Simulation summary

Crystal & Case & Method & Remark & Result \\
\hline
non-crystalline InGaZnO$_4$ formed by cooling at 3 kelvin per picosecond & O atom (bonded to 1 In, 1 Ga and 2 Zn; 3.83 Å from the defect) at an O vacancy holding one H (charge -1; as H on metal; the missing O was bonded to 2 In, 1 Ga and 1 Zn; nearest metals In at 1.3 Å, In at 2.1 Å, Ga at 2.3 Å, Zn at 2.7 Å and Ga at 3.4 Å) & r2SCAN & such values missed their lab check; a learned potential made the glass; metals trap two of the electrons, and in HSE06 such forms are almost never as stable as charge +1 & C_Q (e²qQ/h) of ¹⁷O -2.63 MHz; EFG asymmetry parameter η 0.24 \\
α-cristobalite SiO2(101) with 4.9 single silanols per nm² & etch step (*O)2(*S)SiF + HF(g) + H2O(g) → (*O)(*S)SiF2 + *OH + H2O(g) (HF breaking the Si-O back bond, with H2O as the proton's relay; S in place of one of the site's O neighbours), 1.63 nm² cell & HSE06-D3(BJ)//r2SCAN+rVV10 & r2SCAN+rVV10 missed its lab check on barriers & E(TS) − E(adsorbed state) 1.27 eV; transition-state energy vs. reactants at infinite separation 0.08 eV; barrier for the reverse step, starting from the adsorbed products 0.28 eV \\